First-principles data

r2SCAN run on theta-Al2O3 in C2/m, Ga on Al's site next to N on O's site finished: lowest total energy found for defects 3.28 Å apart minus that of the nearest pair in the -1 charge state = 0.31 eV, lowest total energy found for defects 3.42 Å apart minus that of the nearest pair in the -1 charge state = 0.31 eV, lowest total energy found for defects 4.1 Å apart minus that of the nearest pair in the -1 charge state = 0.33 eV, lowest total energy found for defects 4.21 Å apart minus that of the nearest pair in the -1 charge state = 0.32 eV, lowest total energy found for defects 4.23 Å apart minus that of the nearest pair in the -1 charge state = 0.33 eV, lowest total energy found for defects 4.39 Å apart minus that of the nearest pair in the -1 charge state = 0.32 eV